Task: estimate the DD-PBE0 + transition-state theory with r2SCAN prefactors result for a-InGaZnO4 with interstitial H (168-atom model no. 5) (remark: a learned potential made the glass; the activation energy is too high, to judge by measurements).
Answer: effective activation energy of defect diffusion, charge state +1, 100 to 400 °C 1.17 eV and log10 of the diffusion pre-exponential factor D_0 in cm²/s, charge state +1, 100 to 400 °C -2.0